DFT results

With GGA-PBEsol, we obtain for K2AgAuC4 (space group Pmmm) an energy of mixing from KAgC2 and KAuC2 in the P42/mmc structure of -0.526 meV/atom.